formula	case	theory	remark	E<sub>b</sub>(H) referenced to H interstitial 4.0 Å inside a-SiO<sub>2</sub>, bound > 0, E<sub>F</sub> = E<sub>C</sub> of a-HfO<sub>2</sub> [eV]
an O vacancy with added H near the interface of amorphous HfO2 on amorphous SiO2	0.3 Å into the amorphous HfO2 from interface 1	r2SCAN meta-GGA	one site in one model; its depth differs with its charge; not checked against measurements	0.65